Simulation summary

## orthorhombic ZnCdAs4 [F222]
PBE+D3(BJ) results
volume: 22.8 Å³ per atom

## tetragonal AlSc2InN4 [I4/mmm]
DFT-PBEsol results
volume: 10.9 Å³ per atom

## monoclinic TiNb2Al8 [C2/m]
PET-OMat-S (machine-learned potential) results
volume: 16.2 Å³ per atom

## cubic Mg3CdO4 [P-43m]
SevenNet-l3i5+D3(BJ) (machine-learned potential) results
volume: 13.0 Å³ per atom